DFT results

GGA-PBEsol predicts that SnBePAs (Cc, no. 9) has an effective mass of electrons of 0.31 m_e.